DFT results

[PBE] SiZrCrN3 in P3m1: mean density of states in a window of roughly ±0.4 eV centred on EF = 0.239 states/eV per atom, highest spin moment of any atom = 2.021 μ_B
[PBE+D3(BJ)] ZrPtS2Se2 in P-3m1, +4.5% shear strain between [1-100] and [11-20]: mean density of states in a window of roughly ±0.4 eV centred on EF = 0.157 states/eV per atom, strain-induced change in total energy = 7.305 meV atom⁻¹, τ_shear = 2.476 GPa